Computed values

Compound & Symmetry & Functional & Remark & Result \\
\hline
cubic RaO (radium oxide) & Fm$\bar{3}$m & HSE06 & or more & minimum vertical separation between the two lowest conduction bands near the CBM (HSE06) 3 eV \\
thortveitite-type indium disilicate & - & HSE06 & or more & minimum vertical separation between the two lowest conduction bands near the CBM (HSE06) 3 eV \\
SrC2-II & C2/c & HSE06 & or more & minimum vertical separation between the two lowest conduction bands near the CBM (HSE06) 3 eV \\
orthorhombic ordered Mg$_{0.75}$Zn$_{0.25}$O & Cmmm & HSE06 & or more & minimum vertical separation between the two lowest conduction bands near the CBM (HSE06) 3 eV \\
MgO (magnesium oxide) & - & HSE06 & or more & minimum vertical separation between the two lowest conduction bands near the CBM (HSE06) 3 eV; HSE06 minimum same-k energy spacing from the lowest conduction band to the next near the conduction band minimum (up to 5 eV) 5.00 eV \\